Computed values

compound & space group & case & theory & theoretical energy band gap [eV] \\
\hline
Lu3Sb2S & P-3m1 & - & HISS & 0.00 \\
YFe2P2 & I4/mmm, #139 & - & GGA-PBEsol & 0.00 \\
Fe4Pt5 & I4/mmm, #139 & - & WC & 0.00 \\
CaScCu2Ga2 & P-3m1 & - & r²SCAN & 0.00 \\
HgMg2ZnSeTe3 & Amm2 & - & HSE06 & 1.32 \\
GaBNP & P3m1, #156 & - & HSE06 & 1.44 \\
TaNi5 & P-62m, #189 & - & HSE06 & 0.00 \\
HfTiMnNi & P4mm, #99 & using the HfTiMnRh cell parameters & HSE06 & 0.00 \\
SrCo2GeP & I4mm, #107 & - & OFR2 & 0.00 \\
Sc2PbSnO6 & R3, #146 & - & DD-r²SCANH & 4.24 \\
Ba2ScTiO6 & Fm-3m, #225 & - & TM & 0.00 \\
WPt2Se4Te2 & C2/m & - & rev-vdW-DF2 & 0.00 \\